First-principles data

a shorted capacitor of polar (Pca21) Hf0.5Zr0.5O2 (001) between Ti-ended TiN(111) electrodes, 8 cation planes thick, ordered alloy, rock-salt TiN strained to fit the film, abrupt single-domain model, polarization counted from cubic fluorite, with V in place of all the outermost cations and 1/2 O added for each outermost cation at its top interface, polarized away from the top interface by r2SCAN+rVV10 (remark: not checked against measurements; some inner layers became distorted) => out-of-plane zero-field polarization of the structure at the film center, relative to cubic fluorite 33.4 μC/cm², mid-film strain along the film normal, referenced to bulk with identical in-plane lattice constants 0.5 %
shorted metal-ferroelectric-metal structure of Pca2_1 HfO2(001) with W(110) as top and bottom electrodes, 8 cation planes thick, bcc W strained to fit the film, abrupt single-domain model, polarization counted from cubic fluorite, with 1 O removed for each outermost cation at its top interface, polarized toward the top interface by r2SCAN+rVV10 (remark: not checked against measurements) => out-of-plane zero-field polarization of the structure at the film center, relative to cubic fluorite 46.1 μC/cm², dielectric displacement at the film centre 43.7 μC/cm², mid-film strain along the film normal, referenced to bulk with identical in-plane lattice constants 0.3 %, mean out-of-plane polar shift between the cation and anion sublattices in the bulk 0.29 Å
wurtzite AlN(0001) film sandwiched between two Ni(001) electrodes under short-circuit boundary conditions, t_FE = 8 cation layers, Ni (FCC) strained to match the FE, single domain, abrupt metal/FE interfaces by r2SCAN+rVV10 (remark: not checked against measurements; the electrode is strained by up to 5.8%) => zero-field out-of-plane polarisation of the structure at the film centre, referenced to the layered hexagonal structure 135.5 μC/cm², dielectric displacement at the film centre 135.8 μC/cm², mid-film strain along the film normal, referenced to bulk with identical in-plane lattice constants 0.1 %
a shorted capacitor of tetragonal (P4mm) PbZr0.5Ti0.5O3 (001) between Cr(001) electrodes, 16 cation planes thick, ending in (Zr,Ti)O2 below and PbO above, ordered alloy, bcc Cr strained to fit the film, abrupt single-domain model, polarized away from the top interface by r2SCAN+rVV10 (remark: not checked against measurements; carriers spilled into the film in r2SCAN+rVV10, so barriers and fields reflect a pinned band edge, not the interface) => zero-field out-of-plane polarisation of the structure at the centre of the film 83.5 μC/cm²
metal-ferroelectric-metal stack of (001)-oriented Pca2_1 Hf0.5Zr0.5O2 and Si-terminated CoSi2(001) at zero bias, 8 cation planes thick, ordered alloy, fluorite-type CoSi2 strained to fit the film, abrupt single-domain model, polarization counted from cubic fluorite, with 1/2 O added and 1/2 H added for each outermost cation at its top interface, polarized toward the top interface by r2SCAN+rVV10 (remark: not checked against measurements; the electrode is strained by up to 5.1%; an electrode reconstructed) => out-of-plane zero-field polarization of the structure at the film center, relative to cubic fluorite 45.1 μC/cm², dielectric displacement at the film centre 42.4 μC/cm², mid-film strain along the film normal, referenced to bulk with identical in-plane lattice constants 0.3 %
shorted metal-ferroelectric-metal structure of Pca2_1 ZrO2(001) with W(110) as top and bottom electrodes, 8 cation planes thick, bcc W strained to fit the film, abrupt single-domain model, polarization counted from cubic fluorite, with 1/2 O removed for each outermost cation at its top interface, polarized away from the top interface by r2SCAN+rVV10 (remark: not checked against measurements) => out-of-plane zero-field polarization of the structure at the film center, relative to cubic fluorite 59.2 μC/cm², dielectric displacement at the film centre 60.6 μC/cm², mid-film strain along the film normal, referenced to bulk with identical in-plane lattice constants -0.3 %, mean out-of-plane polar shift between the cation and anion sublattices in the bulk 0.29 Å
ferroelectric Pca2_1 HfO2(001) film sandwiched between Zr-terminated ZrB2(0001) electrodes under short-circuit conditions, 8 cation layers, mismatch taken up by straining the AlB2-type ZrB2, abrupt interfaces, no domain walls, P = 0 taken at cubic fluorite by r2SCAN+rVV10 (remark: not checked against measurements) => out-of-plane zero-field polarization of the structure at the film center, relative to cubic fluorite 50.1 μC/cm², dielectric displacement at the film centre 48.5 μC/cm², mid-film strain along the film normal, referenced to bulk with identical in-plane lattice constants 0.1 %, mean out-of-plane polar shift between the cation and anion sublattices in the bulk 0.29 Å
ferroelectric Pca2_1 Hf0.5Zr0.5O2(001) film sandwiched between O-terminated RuO2(100) electrodes under short-circuit conditions, 8 cation planes thick, ordered alloy, rutile RuO2 strained to fit the film, abrupt single-domain model, polarization counted from cubic fluorite, with 1/2 O removed and 1/2 N added for each outermost cation at its top interface, polarized toward the top interface by r2SCAN+rVV10 (remark: not checked against measurements; an electrode reconstructed; the film became distorted at an interface) => out-of-plane zero-field polarization of the structure at the film center, relative to cubic fluorite 30.8 μC/cm², dielectric displacement at the film centre 25.9 μC/cm², mid-film strain along the film normal, referenced to bulk with identical in-plane lattice constants 0.5 %
shorted capacitor of wurtzite Al0.67Sc0.33N (0001) on Pt(111) and under Zr-ended ZrN(111), 8 cation planes thick, ordered alloy with zigzag chains of the rarer cation, fcc Pt and rock-salt ZrN strained to fit the film, abrupt single-domain model, polarized toward the top interface by r2SCAN+rVV10 (remark: not checked against measurements) => zero-field out-of-plane polarisation of the structure at the film centre, referenced to the layered hexagonal structure 98.0 μC/cm², dielectric displacement at the film centre 94.3 μC/cm², mid-film strain along the film normal, referenced to bulk with identical in-plane lattice constants -0.8 %, mean out-of-plane polar shift between the cation and anion sublattices in the bulk 0.50 Å
short-circuited V(001)/PbZr0.5Ti0.5O3(001)/V(001) capacitor with a tetragonal P4mm film, 16 cation planes thick, ending in (Zr,Ti)O2 below and PbO above, ordered alloy, bcc V strained to fit the film, single domain, polarized away from the top interface by r2SCAN+rVV10 (remark: not checked against measurements; the electrode is strained by up to 5.3%; an interface reacted; carriers spilled into the film in r2SCAN+rVV10, so barriers and fields reflect a pinned band edge, not the interface) => zero-field out-of-plane polarisation of the structure at the centre of the film 71.9 μC/cm², dielectric displacement at the film centre 69.2 μC/cm²
short-circuited Ni(001)/PbZr0.5Ti0.5O3(001)/Ni(001) capacitor with a tetragonal P4mm film, 17 cation planes, (Zr,Ti)O2-terminated ordered alloy, face-centred cubic Ni strained to fit the film, abrupt monodomain by r2SCAN+rVV10 (remark: not checked against measurements; carriers spilled into the film in r2SCAN+rVV10, so barriers and fields reflect a pinned band edge, not the interface) => zero-field out-of-plane polarisation of the structure at the centre of the film 71.7 μC/cm², dielectric displacement at the film centre 68.9 μC/cm²